DFT results

Compound  Symmetry  Case  Functional  Remark  E_sol at the solubility limit [eV]  Solute relaxation volume [Å³ per solute atom]
dititanium carbide  Fd-3m  dilute Se dopant  r2SCAN  it replaces C  2.42  11.8
C49 hafnium disilicide  Cmcm  dilute As dopant  r2SCAN  it replaces Si  0.86  3.7